Calculated properties

Q: What does r2SCAN meta-GGA give for PtTe [R3m, No. 160]?
A: The lowest q = 0 optical phonon frequency ν_opt (minus sign if imaginary) is 76.84 cm-1.

Q: What does r2SCAN meta-GGA give for NaSr2CsCl6 [R3, No. 146]?
A: The lowest q = 0 optical phonon frequency ν_opt (minus sign if imaginary) is 32.16 cm-1, the mean electronic dielectric constant ε_∞ is 2.436, the long-wavelength index of refraction (isotropic average) is 1.561 and the double refraction (n_e − n_o) is -0.007.

Task: estimate the PBEsol+D3(BJ)+SOC result for NiAs-type barium monoxide.
Answer: lowest q = 0 optical phonon frequency ν_opt (minus sign if imaginary) 86.65 cm-1

Task: estimate the DFT (PBEsol) result for SrLaAg2Ga2 [P-3m1, No. 164].
Answer: lowest q = 0 optical phonon frequency ν_opt (minus sign if imaginary) 67.12 cm-1

Task: estimate the r2SCAN meta-GGA result for Sr4GeTeI2 [P2/m, No. 10] (-3% uniaxial strain parallel to [100]).
Answer: lowest q = 0 optical phonon frequency ν_opt (minus sign if imaginary) 39.77 cm-1

Task: estimate the DFT (PBEsol) result for SrCa3Pt [Pm-3m, No. 221].
Answer: lowest q = 0 optical phonon frequency ν_opt (minus sign if imaginary) 43.34 cm-1, λ_ep 0.147 and electronic MFP λ_e (T = 300 K) 16.10 nm

Task: estimate the PET-MAD-S 1.6 (machine-learned potential) result for stannite CCdTS.
Answer: lowest q = 0 optical phonon frequency ν_opt (minus sign if imaginary) 62.33 cm-1

Task: estimate the DFT (PBEsol) result for LiBeP [P4/nmm, No. 129].
Answer: lowest q = 0 optical phonon frequency ν_opt (minus sign if imaginary) 196.0 cm-1, κ_l,avg (300 K) 10.03 W/(m·K), κ_L perpendicular to c at 300 K 12.23 W/(m·K), lattice thermal conductivity κ_L along c at 300 K 5.615 W/(m·K) and direction-averaged lattice contribution to the thermal conductivity at 300 K with every element isotopically pure 10.13 W/(m·K)

Q: What does r2SCAN meta-GGA give for LiSrP [P-6m2, No. 187] ((11-20) biaxial strain, ε = -2.4%)?
A: The lowest q = 0 optical phonon frequency ν_opt (minus sign if imaginary) is 149.6 cm-1.

Q: What does PET-MAD-S 1.6 (machine-learned potential) give for YRhC2 [Amm2, No. 38] (-1% uniaxial strain parallel to [010])?
A: The lowest q = 0 optical phonon frequency ν_opt (minus sign if imaginary) is 168.0 cm-1.

Task: estimate the PET-MAD-S 1.6 (machine-learned potential) result for YTaSb [P4/nmm].
Answer: lowest q = 0 optical phonon frequency ν_opt (minus sign if imaginary) 79.46 cm-1

Task: estimate the r2SCAN meta-GGA result for BaCaFe [P21/m, No. 11].
Answer: lowest q = 0 optical phonon frequency ν_opt (minus sign if imaginary) 46.48 cm-1

Q: What does rVV10 give for SnGeBi2S5 [R3m, No. 160]?
A: The lowest q = 0 optical phonon frequency ν_opt (minus sign if imaginary) is 25.99 cm-1.

Task: estimate the PET-OMat-S (machine-learned potential) result for Sr2ZnCd3Ga2Si2 [C2, No. 5].
Answer: lowest q = 0 optical phonon frequency ν_opt (minus sign if imaginary) 60.26 cm-1

Task: estimate the DFT (PBEsol) result for SrCa2Zn3 [P4/mmm, No. 123].
Answer: lowest q = 0 optical phonon frequency ν_opt (minus sign if imaginary) 72.67 cm-1, ρ_ph(300 K) in the ab plane 21.21 μΩ·cm, ρ_ph(300 K) along c 29.44 μΩ·cm, λ_ep 0.433 and electronic MFP λ_e (T = 300 K) 5.978 nm

Task: estimate the DFT (PBEsol) result for SrGa4O7 [C2/c, No. 15].
Answer: lowest q = 0 optical phonon frequency ν_opt (minus sign if imaginary) 71.18 cm-1, mean electronic dielectric constant ε_∞ 3.382 and long-wavelength index of refraction (isotropic average) 1.839